Compound	Space group	System	Method	Remark	A_iso(¹³C) [MHz]	Axial component b of the carbon-13 hyperfine tensor (A∥ = a + 2b) [MHz]
rutile SnO2	P42/mnm	C on O's site, charge -1, spin 1/2, about C2v symmetry, nucleus: C with 3 Sn at 2.06 to 2.08 Å, part of the defect and with the most spin	r²SCAN on HSE06 geometries	in a test radical the isotropic part was over 25% off the all-electron value	161	73.1